Calculated properties

According to PBE, HfVRhAl in F4̄3m has a maximum on-site magnetic moment of 2.28 μB, a volume magnetization μ_0M of 0.54 T and an energy advantage of parallel spin alignment over the best alternative arrangement of 69 meV per magnetic atom.